DFT results

With LDA, we obtain for C14H10Sb4 [P-1] (remark: doubtful: it includes the strain energy of another functional's geometry) an E_form of 0.21 eV atom⁻¹.
With rVV10, we obtain for monoclinic TaNbC2 [C2/m, #12] (remark: doubtful: it includes the strain energy of another functional's geometry) an E_form of -0.57 eV atom⁻¹.
Calculations on TiPtAl2 [P4/mmm] with PET-OMat-S (machine-learned potential) yield an E_form of -0.69 eV atom⁻¹.
Calculations on Ru2Co5 [R-3m] with SevenNet-0 (machine-learned potential) yield an E_form of 0.11 eV atom⁻¹.
With r2SCAN, we obtain for tetragonal Pd2Al [I4/mcm, #140] an E_form of -0.70 eV atom⁻¹.
Calculations on trigonal NiS2 [P-3m1, #164] with r2SCAN+D3(BJ) yield an E_form of -0.40 eV atom⁻¹. Measurements on NiS2 (Pa-3) find a formation enthalpy of -34 kcal/mol, or -0.491 eV/atom (298 K).
Calculations on rhombohedral GeSn3S7Se [R3m, #160] with HSE06 (remark: doubtful: it includes the strain energy of another functional's geometry) yield an E_form of -0.33 eV atom⁻¹.
Calculations on Ca4PdO6 [R-3c] with PBEsol yield an E_form of -2.43 eV atom⁻¹.
With HSE06, we obtain for trigonal MgZn5S5Se [P3m1, #156] (remark: doubtful: it includes the strain energy of another functional's geometry) an E_form of -1.02 eV atom⁻¹.
Calculations on tetragonal Ru4IrCoSi2 [P-4m2, #115] with HSE06 (remark: doubtful: it includes the strain energy of another functional's geometry) yield an E_form of -0.15 eV atom⁻¹.
With HSE06, we obtain for trigonal Ti2N2S [P-3m1, #164] an E_form of -1.51 eV atom⁻¹.
With HSE06, we obtain for tetragonal AuZn2Ge [P4/mmm, #123] (remark: doubtful: it includes the strain energy of another functional's geometry) an E_form of 0.04 eV atom⁻¹.
With HSE06, we obtain for HfZr7C4N [R3m] an E_form of -1.02 eV atom⁻¹.
Calculations on BaSrCoVO6 [F-43m] with r2SCAN yield an E_form of -2.48 eV atom⁻¹.
With AM05, we obtain for P3Cl14Br [I4/m] (remark: doubtful: it includes the strain energy of another functional's geometry) an E_form of -0.63 eV atom⁻¹.
With PBEsol, we obtain for BaPt2As [I-42d] an E_form of -0.71 eV atom⁻¹.
Calculations on orthorhombic Ta2CoB2 [Immm, #71] with RPA@r2SCAN yield an E_form of -0.69 eV atom⁻¹.
With SevenNet-l3i5 (machine-learned potential), we obtain for orthorhombic Cu2Au6In [Immm, #71] (remark: doubtful: it relaxed to a cell whose proportions differ from the given one's by over 8%) an E_form of -0.06 eV atom⁻¹.
With LDA, we obtain for orthorhombic MnFe3C4 [Pmm2, #25] an E_form of 0.44 eV atom⁻¹.
With PET-OMat-S (machine-learned potential), we obtain for rhombohedral Cs2K2ZnBi2 [R-3m, #166] an E_form of -0.36 eV atom⁻¹.
Calculations on tetragonal Ca4Cu8SnGeAs6 [I-42m, #121] with PET-OMAD-S (machine-learned potential) yield an E_form of -0.50 eV atom⁻¹.
With MACE-MPA-0 (machine-learned potential), we obtain for tetragonal Ni7GeSi6 [P4/mmm, #123] an E_form of -0.27 eV atom⁻¹.
With PET-MAD-S 1.6 (machine-learned potential), we obtain for monoclinic InAl5P2Bi4 [Cm, #8] an E_form of -0.12 eV atom⁻¹.
Calculations on monoclinic PbCd2Te3 [C2/c, #15] with LDA (remark: doubtful: it includes the strain energy of another functional's geometry) yield an E_form of -0.26 eV atom⁻¹.